DFT results

CdCuGaS3 in No. 8; hybrid DFT (HSE06); electronic dielectric constant: 5.98; lowest Γ-point optical vibrational wavenumber: 60 cm⁻¹; frequency of the highest optical mode at the Γ point (LO–TO splitting included): 399 cm⁻¹
Gd2Mo2O7 in No. 88; HSE06, on the structure from r2SCAN+U; electronic dielectric constant: 5.98
Hf3ZrO8 in P1; DFT (r2SCAN); electronic dielectric constant: 4.62; lowest Γ-point optical vibrational wavenumber: 112 cm⁻¹; frequency of the highest optical mode at the Γ point (LO–TO splitting included): 804 cm⁻¹; mean wavenumber of the polar vibrational modes: 304 cm⁻¹
C2CaNiO6 in No. 148; HSE06, on the structure from r2SCAN+U; electronic dielectric constant: 2.90
Ca3CdO4 in No. 65; r2SCANh; electronic dielectric constant: 3.71; lowest Γ-point optical vibrational wavenumber: 112 cm⁻¹; frequency of the highest optical mode at the Γ point (LO–TO splitting included): 562 cm⁻¹
Sr3Al3Ge2SbO14 in P321; DFT (r2SCAN); electronic dielectric constant: 3.06; lowest Γ-point optical vibrational wavenumber: 62 cm⁻¹; frequency of the highest optical mode at the Γ point (LO–TO splitting included): 886 cm⁻¹
SSeSi in No. 14; DFT (r2SCAN); electronic dielectric constant: 4.75
Cs3AlO3 in P21/c; r2SCAN0; electronic dielectric constant: 2.87; lowest Γ-point optical vibrational wavenumber: 24 cm⁻¹; frequency of the highest optical mode at the Γ point (LO–TO splitting included): 807 cm⁻¹
Ga2O4Sr in No. 173; r2SCANh; electronic dielectric constant: 3.07; lowest Γ-point optical vibrational wavenumber: 47 cm⁻¹; frequency of the highest optical mode at the Γ point (LO–TO splitting included): 826 cm⁻¹
GeO5Sc2 in No. 38; DFT (r2SCAN); electronic dielectric constant: 3.97; lowest Γ-point optical vibrational wavenumber: 88 cm⁻¹; frequency of the highest optical mode at the Γ point (LO–TO splitting included): 845 cm⁻¹; mean wavenumber of the polar vibrational modes: 124 cm⁻¹
Na5Mg3Sb2O10 in P1; r2SCAN+U; electronic dielectric constant: 3.43; lowest Γ-point optical vibrational wavenumber: 105 cm⁻¹; frequency of the highest optical mode at the Γ point (LO–TO splitting included): 665 cm⁻¹; lowest polar phonon frequency: 105 cm⁻¹; Δn(0): 0.811
CaHf4N6 in No. 63; PBE0; electronic dielectric constant: 7.37; lowest Γ-point optical vibrational wavenumber: 39 cm⁻¹; frequency of the highest optical mode at the Γ point (LO–TO splitting included): 871 cm⁻¹